Computed values

| Formula | Case | Theory | Remark | Result |
|---|---|---|---|---|
| acid–base equilibrium [Fe(C3H4N2)(H2O)5]³⁺ ⇌ H⁺ + [Fe(C3H4N2)(OH)(H2O)4]²⁺ in aqueous medium | ligand, in any protonation state: pyrazole | PBE0-D3(BJ)/SMD//B3LYP-D4 with no outer waters and a literature proton hydration energy | the same calculation in ωB97M-V/SMD missed its lab check; the method's mean absolute error on like measurements is 4.1 log units | −log₁₀ Ka (T = 25 °C) -5.2 |
| [VO(C2HO4)(OH)(H2O)2]⁺(aq) = [VO(C2O4)(OH)(H2O)2](aq) + H⁺(aq) | ligand, in any protonation state: oxalate | r²SCAN-D4/SMD//B3LYP-D4 with no outer waters and a literature proton hydration energy | the same calculation in ωB97M-V/SMD missed its lab check; the method's mean absolute error on like measurements is 4.0 log units | −log₁₀ Ka (T = 25 °C) -11.5 |
| the aqueous equilibrium [SrF(H2O)7]⁺ ⇌ [SrF(OH)(H2O)6] + H⁺ | - | LC-ωPBE-D3(BJ)/SMD//B3LYP-D4 with no outer waters and a literature proton hydration energy | the same calculation in ωB97M-V/SMD missed its lab check; the method's mean absolute error on like measurements is 4.1 log units | −log₁₀ Ka (T = 25 °C) 19.1 |
| dissociation of aqueous [Al(C2H3O2)(H2O)5]²⁺ into [Al(C2H3O2)(OH)(H2O)4]⁺ and H⁺ | ligand, in any protonation state: acetate | PBE0-D3(BJ)/SMD//B3LYP-D4 with no outer waters and a literature proton hydration energy | the same calculation in ωB97M-V/SMD missed its lab check; the method's mean absolute error on like measurements is 4.1 log units | −log₁₀ Ka (T = 25 °C) 2.7 |
| [Mn(OH)(H2O)5]⁺(aq) = [Mn(OH)2(H2O)4](aq) + H⁺(aq) | - | ωB97M-V/SMD//B3LYP-D4 with 12 explicit outer waters | this method missed its lab check; the method's mean absolute error on like measurements is 1.6 log units | −log₁₀ Ka (T = 25 °C) 11.2; standard Gibbs energy of reaction (ΔrG°) at 25 °C 64.0 kJ mol⁻¹ |
| the aqueous equilibrium [Fe(C6H5N3)(H2O)5]³⁺ ⇌ [Fe(C6H5N3)(OH)(H2O)4]²⁺ + H⁺ | ligand, in any protonation state: benzotriazole | r²SCAN-D4/SMD//B3LYP-D4 with 12 explicit outer waters | the same calculation in ωB97M-V/SMD missed its lab check; the method's mean absolute error on like measurements is 2.6 log units; a structure keeps a stray imaginary mode | −log₁₀ Ka (T = 25 °C) 0.1 |
| the aqueous equilibrium [Fe(H2O)6]³⁺ ⇌ [Fe(OH)(H2O)5]²⁺ + H⁺ | - | PBE0-D3(BJ)/SMD//B3LYP-D4 with 12 explicit outer waters | the same calculation in ωB97M-V/SMD missed its lab check; the method's mean absolute error on like measurements is 2.2 log units | −log₁₀ Ka (T = 25 °C) 0.6 |
| acid ionization [Ni(OH)2(H2O)4](aq) ⇌ H⁺(aq) + [Ni(OH)3(H2O)3]⁻(aq) | - | PBE0-D3(BJ)/SMD//B3LYP-D4 with 12 explicit outer waters | the same calculation in ωB97M-V/SMD missed its lab check; the method's mean absolute error on like measurements is 2.2 log units | −log₁₀ Ka (T = 25 °C) 9.9 |